compound & case & functional & remark & result \\
\hline
hydroxylated (0001) surface of α-Al$_2$O$_3$ with a bridging OH density of 15.3 nm⁻² & reaction O-H* + Ru(EtCp)(dmpd) → O-Ru(EtCp)* + Hdmpd (first ligand exchange; dmpd = 2,4-dimethylpentadienyl), periodic surface cell, 1.37 nm² & ωB97M-V//r2SCAN+rVV10 & not checked against measurements; includes a rearrangement after desorption & product desorption energy -0.37 eV \\
gas-phase ion-pair dissociation e⁻ + IrO$_2$H → Ir(O)H⁺ + O⁻ + e⁻ & - & CCSD(T)//ωB97X-D3(BJ) & not checked against measurements; some of this molecule's thresholds have a large triples correction & thermodynamic energy threshold E$_{thr}$ at 0 K 14.10 eV \\